DFT results

crystal, space group, case, theory, calculated band gap [eV]
La2AlSi, P21/m, "(110) surface, 10.0 Å film", HSE06, 0.00